Simulation summary

harmonic transition-state theory on r2SCAN+rVV10//rev-vdW-DF2 run on HCHO* → HCO* + H* on Mo(110) precovered with 10.7 O/nm², supercell area of 1.12 nm² (remark: the same calculation in rev-vdW-DF2 missed its lab check on clean surfaces' barriers; the layer has a lower arrangement that the search missed) finished: log10 of the rate constant of the forward reaction in s⁻¹ at 200 °C = 4.9, log10 of the rate constant of the forward reaction in s⁻¹ at 300 °C = 6.4, log10 of the rate constant of the forward reaction in s⁻¹ at 400 °C = 7.4
harmonic transition-state theory on RPBE//rev-vdW-DF2 run on reaction CH3OH* → CH3O* + H* on Ru(0001) precovered with 1.3 DMBD per nm², 1.59 nm² cell, dmbd: 2,3-dimethylbutadiene finished: log10 of the rate constant of the forward reaction in s⁻¹ at 200 °C = 6.8, log10 of the rate constant of the forward reaction in s⁻¹ at 300 °C = 7.9, log10 of the rate constant of the forward reaction in s⁻¹ at 400 °C = 8.6, base-10 logarithm of the per-site reverse rate constant in s⁻¹ at 300 °C and unit coverages = 3.0
harmonic transition-state theory on r2SCAN+rVV10//rev-vdW-DF2 run on dissociation step *RhO(CH2CHCH2) → *RhO + *CH2CHCH2 on the (100) facet of Rh (remark: the same calculation in rev-vdW-DF2 missed its lab check on barriers) finished: log10 of the rate constant of the forward reaction in s⁻¹ at 200 °C = 9.7, log10 of the rate constant of the forward reaction in s⁻¹ at 300 °C = 10.3, log10 of the rate constant of the forward reaction in s⁻¹ at 400 °C = 10.8, base-10 logarithm of the per-site reverse rate constant in s⁻¹ at 300 °C and unit coverages = 9.9
harmonic transition-state theory on rev-vdW-DF2 run on reaction Ir(EtCp)(chd)* → Ir(chd)* + (EtCp)* on Ir(211) precovered with 1.6 (EtCp) per nm², 1.82 nm² cell, chd: 1,3-cyclohexadiene (remark: this method missed its lab check on clean surfaces' barriers; an adsorbate's ring lies on the surface, and has nearly left its metal; the barrier may be far too high, as the path may not begin at the reactant's lowest pose; may be too fast, as any rise to the separated fragments isn't counted) finished: log10 of the rate constant of the forward reaction in s⁻¹ at 200 °C = 3.9, log10 of the rate constant of the forward reaction in s⁻¹ at 300 °C = 5.6, log10 of the rate constant of the forward reaction in s⁻¹ at 400 °C = 6.8